DFT results

Compound	Symmetry	Case	experiment	Functional	Remark	Result
NiAs-type aluminum arsenide	-	biaxial ε∥ = +1%, (0001) plane	-	r²SCAN	-	density of states within about 0.2 eV of the Fermi level 0.136 states/eV per atom; energy relative to the unstrained cell 1.978 meV/atom; mean in-plane stress, positive in tension 1.839 GPa
In4BPSb4	R3m	-	-	r²SCAN-L	-	calculated band gap 0.00 eV
C16H4F6P2Se2	P-1	-	-	r²SCAN+D3(BJ)	-	mean electron mass 3.65 electron masses
LaAu2SbAs	P4/nmm	-	-	HSE12s	-	calculated band gap 0.00 eV
zirconium chromium aluminum nitride Zr4CrAlN2	P-6m2	-	-	r²SCAN	doubtful	density of states within about 0.2 eV of the Fermi level 0.993 states/eV per atom
aluminum titanate	Pnnm	-	Al2TiO5 (Cmcm): formation enthalpy -2607 kJ/mol (298 K)	r²SCAN	-	energy of formation -3.26 eV per atom
V6NiPd intermetallic	Pm-3	-	-	SevenNet-l3i5 (machine-learned potential)	-	longitudinal speed of sound in a polycrystal 5.941 km/s; transverse speed of sound in a polycrystal 2.564 km/s; elastic Debye temperature 363.2 K
Ga2GeO5	Cmcm	-	-	DFT-LDA	doubtful: it includes the strain energy of another functional's geometry	energy of formation -2.06 eV per atom
magnesium palladium oxide MgPd4O8	R-3m	-	-	MS-PBEl	-	calculated band gap 0.00 eV
Mg2HfPb	P4/mmm	+2.25% shear strain between [100] and [001]	-	DFT-LDA	-	density of states within about 0.2 eV of the Fermi level 0.436 states/eV per atom; mean Fermi velocity 6.030 10⁵ m/s; energy relative to the unstrained cell 1.782 meV/atom; shear stress 1.196 GPa
NbS2	P63/mmc	-	NbS2 (phase not stated): density 4.4 g/cm³	r²SCAN+D3(BJ)	-	density 4.555 g/cm³; mean distance to the nearest neighbour 2.470 Å; lattice constant a 3.349 Å; lattice constant c 23.58 Å; mean distance from the S site to its 3 nearest neighbours 2.470 Å
Mg2Sn2STe3	P4mm	-	-	PET-OMat-S (machine-learned potential)	-	energy of formation -0.56 eV per atom
Rb3Na6SbAs2O12	I222	-	-	r²SCAN	-	energy of formation -1.86 eV per atom
Ag2GaBSe4	Aem2	-	-	SevenNet-0 (machine-learned potential)	-	bulk modulus 54 GPa
InAlPAs	P3m1	-1.5% uniaxial strain along [1-100]	-	GGA-PBEsol	-	hole mass (harmonic mean over directions) 0.176 m_e; energy relative to the unstrained cell 1.649 meV/atom; uniaxial stress, positive in tension -1.385 GPa
RbYCl2Br2	R3m	-	-	GGA-PBEsol	-	volume 31.1 Å³ per atom
La3Pd4Cu4 intermetallic	Immm	+0.5% [100] uniaxial strain	-	r²SCAN	-	calculated band gap 0.00 eV
sodium gold sulfide NaAuS2	C2/m	-	-	GGA-PBEsol	-	density 5.225 g/cm³; mean distance to the nearest neighbour 2.475 Å; lattice constant a 8.785 Å; lattice constant b 3.547 Å; lattice constant c 6.910 Å; β of the conventional cell 123.0 °
LaYTa2O8	C2	+1% biaxial strain in the (001) plane	-	HSE06@PBE	-	calculated band gap 5.98 eV
D022 VPt3	I4/mmm	biaxial ε∥ = -2.4%, (001) plane	-	PBEsol+DMFT	-	largest lasting moment of a d shell in the paramagnet 0.579 μB; largest instantaneous moment of a d shell 1.943 μB; mass enhancement of the quasiparticles 1.377
SrCuSeF	P4/nmm	biaxial ε∥ = +1.5%, (001) plane	-	HLE17	-	median energy of the optical transitions 6.319 eV
Sr2Cu2Al intermetallic	R-3m	biaxial ε∥ = -1.2%, (0001) plane	-	r²SCAN	-	density of states within about 0.2 eV of the Fermi level 0.644 states/eV per atom; mean in-plane stress, positive in tension -1.467 GPa
barium strontium cadmium phosphide BaSrCdP2	Cmc21	-	-	GGA-PBEsol	-	volume 27.6 Å³ per atom
Rb2ZnGeSe4	P4/nbm	-	-	PBEsol+D3(BJ)	-	calculated band gap 1.41 eV